{"compound": "Ti2Ta2Ru2Co3Ni3", "space_group": "R3m, No. 160", "system": "superlattice with 2/2 periodicity", "method": "r2SCAN+rVV10", "N(E) within ~0.4 eV of EF [states/eV per atom]": 1.254}
{"compound": "LuTaN2", "space_group": "P6_3/mmc, No. 194", "method": "LDA", "N(E) within ~0.4 eV of EF [states/eV per atom]": 0.033}
{"compound": "Hf2Ni8AgHg", "space_group": "Pmn2_1, No. 31", "system": "superlattice with 2/2 periodicity", "method": "HSE06", "N(E) within ~0.4 eV of EF [states/eV per atom]": 0.452}
{"compound": "BaSrMg2Si2", "space_group": "P4mm, No. 99", "method": "MN15-L", "N(E) within ~0.4 eV of EF [states/eV per atom]": 0.137}
{"compound": "TiV3", "space_group": "P4/nmm", "method": "GGA-PBEsol", "N(E) within ~0.4 eV of EF [states/eV per atom]": 1.648}
{"compound": "ordered Ta0.5Nb0.5S2", "space_group": "P-3m1, No. 164", "system": "superlattice with 2/2 periodicity", "method": "HSE06+D3(BJ)", "N(E) within ~0.4 eV of EF [states/eV per atom]": 0.560}
{"compound": "BaAg2As2", "space_group": "I4/mmm, No. 139", "method": "GGA-PBEsol", "N(E) within ~0.4 eV of EF [states/eV per atom]": 0.366}
{"compound": "WAs", "space_group": "Pnma, No. 62", "method": "MS-PBEl", "N(E) within ~0.4 eV of EF [states/eV per atom]": 0.494}
{"compound": "Pd3CuAgSb", "space_group": "Pmma", "system": "2 + 2 superlattice", "method": "vdW-DF2", "N(E) within ~0.4 eV of EF [states/eV per atom]": 0.407}
{"compound": "VZnAlGa", "space_group": "Pmm2", "system": "4 + 4 superlattice", "method": "r²SCAN", "N(E) within ~0.4 eV of EF [states/eV per atom]": 0.522}
{"compound": "IrCoGe", "space_group": "P4/nmm, No. 129", "method": "MS2", "remark": "doubtful: the cells may be in different spin or electronic states, so their differences needn't come from the stated change", "N(E) within ~0.4 eV of EF [states/eV per atom]": 0.533}
{"compound": "Ta3Ga", "space_group": "Cmcm", "method": "GGA-PBEsol", "N(E) within ~0.4 eV of EF [states/eV per atom]": 0.574}